DFT results

orthorhombic Ba3Sr3Mg3ZnHg2N3 (Pmmm) by PET-OMat-S (machine-learned potential) => ΔEf -0.4 eV atom⁻¹
orthorhombic KNa3O2 (Imma) by r2SCAN => V/N 18 A^3/atom
Ti4AlN3 MAX phase, Ca at the Ti position (Ca_{Ti}) (3-fold site), 3.12% Ca-doped by MS1 (remark: doubtful) => total magnetic moment per cell 0.402 Bohr magnetons, largest local magnetic moment (spin contribution) 0.030 Bohr magnetons
SnGe13 (Imm2), neutral Ge interstitial, 28-atom cell by vdW-DF3-opt2 => mean density of states in a window of roughly ±0.4 eV centred on EF 0.268 states/eV per atom
monoclinic diindium selenide (C2/m) by r2SCAN => mean density of states in a window of roughly ±0.2 eV centred on EF 0.148 states/eV per atom
Ag4Zn (C2/m) by vdW-DF => mean density of states in a window of roughly ±0.4 eV centred on EF 0.255 states/eV per atom
tetragonal BaCu2O4 (I4_1/a), neutral O-site vacancy (V_{O}), supercell of 28 atoms by PBEsol => theoretical widest band gap in the vicinity of the Fermi level 0.232 eV, theoretical gap between the highest occupied and lowest unoccupied levels 0.137 eV
monoclinic H2V2O5 (100) (C2/m), 6.0 Å thick by r2SCAN => ionization energy 5.3 eV
triclinic NiPtSe4 (P1) by SOGGA => mean density of states in a window of roughly ±0.4 eV centred on EF 0.418 states/eV per atom
trigonal Zr6RuBi2 (P31m), neutral Ru on the Bi site (Ru_{Bi}), 27-atom supercell, referenced to the pure elements by vdW-DF2 (remark: doubtful: it includes the strain energy of another functional's geometry) => formation enthalpy -0.2 eV
Sr8RuIrO12 (R-3) by PBEsol+SOC => net magnetization 0.1 μB per atom
güggenite (MgCu2O3), (010) slab, 14.0 Å thick by PBEsol => mean density of states in a window of roughly ±0.2 eV centred on EF 0.518 states/eV per atom
tetragonal Pd2CuAl3 (110) (P4/mmm), 8.6 Å thick by TM (remark: doubtful: it includes the strain energy of another functional's geometry) => surface energy per unit area 1.5 J m-2
monoclinic bismuth thiobromide (P2_1/m), neutral interstitial Li (Li_{i}), supercell of 24 atoms by rVV10 => theoretical widest band gap in the vicinity of the Fermi level 1.149 eV, theoretical gap between the highest occupied and lowest unoccupied levels 0.000 eV; vs experiment: undoped BiSBr (Pnma): optical gap 1.96 eV (optical absorption)
tetragonal CaMg2Cu2 (I4/mmm) by HSE12s => mean density of states in a window of roughly ±0.4 eV centred on EF 0.395 states/eV per atom
orthorhombic Sc7Si2Te2 (Imm2) by r2SCAN+D3(BJ)-ATM+SOC => mean density of states in a window of roughly ±0.4 eV centred on EF 0.888 states/eV per atom
tetragonal Tl3CoCl5 (I4/mcm) by LDA => largest local magnetic moment (spin contribution) 2.378 Bohr magnetons
hexagonal ScAuIn (P-6m2) by PBEsol => ΘD (elastic) 247.7 K
monoclinic NiAu3 (C2/m), Zn at the Ni position (Zn_{Ni}), substituted fraction x = 1/8 by MACE-MPA-0 (machine-learned potential) => ΔE_sub -0.9 eV
Li3LaAg2Au2 (C2/m) by optPBE-vdW => mean density of states in a window of roughly ±0.4 eV centred on EF 0.409 states/eV per atom
tetragonal DyRuAsO (100) (P4/nmm), 4.0 Å thick by PBEsol+SOC => surface energy per unit area 1.5 J m-2
monoclinic CsK3Mg2Pb2 (Pm), Sc at the Mg position (Sc_{Mg}), substituted fraction x = 1/8 by r2SCAN => lattice constant a 7.131 angstrom, b-axis lattice constant 6.625 angstrom, cell parameter along the c axis 7.467 angstrom, ⟨dNN⟩ (dopant site, 2-fold coordination) 2.864 angstrom, relative change in volume per atom 0.815 %
dehydroxylated pyrophyllite (Al2Si4O11), atomically thin sheet, layer count 2 by TASK (remark: doubtful: the result may have an error that comes from the set-up or the analysis) => theoretical smallest direct gap 7.111 eV
monoclinic MnGeCl4 (C2/m), neutral Mn-site vacancy (V_{Mn}), supercell of 36 atoms by HSE06 => theoretical widest band gap in the vicinity of the Fermi level 1.841 eV, theoretical gap between the highest occupied and lowest unoccupied levels 1.300 eV, total magnetic moment per cell 23 Bohr magnetons, largest local magnetic moment (spin contribution) 4.575 Bohr magnetons